Simulation summary

When beta-Na2S2 in P6_3/mmc is calculated with HSE06+D3, the calculated band gap is 2.47 eV.

When pyrochlore Sn2Ta2O7 (on the r2SCAN structure) is calculated with mBJ, the calculated band gap is 1.67 eV.